Simulation summary

trigonal Cu$_{2}$OSe (P3m1, No. 156)
functional: PBEsol
calculated band gap: 0.00 eV

HfZrTi2O8 (P-4m2), -1.6% biaxial strain in the (110) plane
functional: PBEsol
energy relative to the unstrained cell: 4.215 meV/atom
mean in-plane stress, positive in tension: -3.168 GPa

tetragonal PbF$_{4}$ (I4/mmm, No. 139)
functional: GW (G0W0@PBE)
calculated band gap: 3.88 eV

monoclinic ordered CoW$_{0.5}$Mo$_{0.5}$O$_{4}$ (P2, No. 3), uniaxial [100] strain of -3.6%, laterally clamped
functional: PBE
largest spin moment on one atom: 2.522 μB
energy relative to the unstrained cell: 10.47 meV/atom
uniaxial stress, positive in tension: -8.181 GPa

LaYV2O6 (P-3m1), spins ferromagnetic
functional: PBEsol
magnetic moment: 0.35 μB/atom

monoclinic ordered Ge$_{0.5}$Si$_{0.5}$O$_{2}$ (P2$_{1}$, No. 4)
functional: r²SCAN
remark: doubtful: it includes the strain energy of another functional's geometry
formation energy: -2.36 eV/atom

monoclinic ordered Si$_{2.5}$Ge$_{0.5}$C$_{2}$ (Cm, No. 8), +1% [100] uniaxial strain
functional: PBE
volume: 12.2 Å³/atom

orthorhombic ordered Cd$_{0.25}$Hg$_{0.75}$Se$_{0.25}$Te$_{0.75}$ (Pmm2, No. 25)
functional: RPBE
bulk modulus: 33 GPa

CsCl-type NiAl, at p = 10 GPa
functional: SCAN
density of states within about 0.2 eV of the Fermi level: 0.380 states/eV per atom
mean Fermi velocity: 7.752 10⁵ m/s

LiNbO3 (P21/c)
functional: PBEsol
lattice constant a: 6.199 Å
lattice constant b: 8.188 Å
lattice constant c: 9.420 Å
density: 4.107 g/cm³
mean distance to the nearest neighbour: 1.902 Å
β of the conventional cell: 90.10 °
experiment: LiNbO3 (trigonal, R3c): density 4.64 g/cm³ (X-ray density)

Ge2Pb3C3Sn2 (R3m)
functional: LDA
volume: 21.1 Å³/atom

trigonal InBP$_{2}$ (P3m1, No. 156)
functional: r2SCAN+D3(BJ)
remark: doubtful: it includes the strain energy of another functional's geometry
formation energy: 0.07 eV/atom